{"formula": "AgGa4AlSe8", "sg": "P-42m, tetragonal", "xc": "r2SCAN+SOC", "mean electron mass [electron masses]": 0.17}
{"formula": "CaBiAsO6", "sg": "P312, trigonal", "xc": "r2SCAN+D3(BJ)", "mean electron mass [electron masses]": 0.46}
{"formula": "K4NiP2S8", "sg": "P-1, triclinic", "xc": "GGA-PBEsol", "remark": "doubtful", "mean electron mass [electron masses]": 2.22}
{"formula": "Cs2KTlF4", "sg": "Cm, monoclinic", "xc": "GGA-PBEsol", "mean electron mass [electron masses]": 0.74}